w-ZnO:Mg with Mg at 50% of cation sites, (0001) thin film under +3% biaxial strain, one quasirandom Zn24Mg24O48 supercell by DFT-r2SCAN (remark: not checked against measurements) -> static dielectric constant perpendicular to c at fixed strain 7.10, static dielectric constant along c at fixed strain 9.38